Ti4Mo2BN (space group P-3m1) was studied in PET-OMat-S (machine-learned potential), where its atomic volume equals 14 Å³/atom.